First-principles data

When a sheet of Ge2PtS2Te2 (C2/m) (3 layers) is calculated with r2SCAN+D3(BJ), the E_vac − E_CBM is 5.15 eV. We ran DFT (r2SCAN) on a (11-20) slab of MgCd2HgTe4 (No. 156) (6.9 Å thick) and found that its E_vac − E_CBM is 3.61 eV. When a (11-20) slab of In3GaPAs3 (No. 156) (4.2 Å thick) is calculated with hybrid DFT (HSE06), the E_vac − E_CBM is 3.37 eV. We ran rVV10 on a sheet of CuC4N2H4Cl2 (C2/m) (2 layers) and found that its E_vac − E_CBM is 5.18 eV.